{"formula": "Ga2O3 in the amorphous phase", "case": "O atom (of a hydroxyl; neighbours Ga at 1.90 Å (which has 5 O), Ga at 2.10 Å (6 O); H at 0.973 Å; 0.97 Å from the defect) at interstitial H (charge +1; as a hydroxyl; nearest metals Ga at 2.3 Å, Ga at 2.6 Å, Ga at 2.7 Å, Ga at 2.7 Å and Ga at 2.9 Å)", "xc": "r2SCAN", "remark": "such values missed their lab check; a learned potential made the glass", "¹⁷O NMR quadrupolar coupling parameter C_Q [MHz]": -6.11, "quadrupolar asymmetry parameter ηQ": 0.74}